First-principles data

Sn₂Si₃C₄Ge (R3m, #160), at 6 GPa by r²SCAN+SOC → average volume per atom 14 Å3/atom
ZnCdMg₂Te₄ (P4̄m2, #115), at 3 GPa by hybrid DFT (HSE06) → theoretical band gap 2.6 eV